Formula & Space group & Functional & Calculated E$_{g}$ [eV] \\
\hline
triclinic CaBa$_{5}$C$_{12}$O$_{12}$N$_{12}$ & P-1 & HSE06 & 5.95 \\
Ba2SnGeO6 & Fm-3m & DD-r2SCANH with spin-orbit coupling & 2.59 \\
PbNiF8 & P-1 & r2SCAN+rVV10 & 1.94 \\
rhombohedral V$_{2}$NaKO$_{6}$ & R-3 & HSE06 & 4.07 \\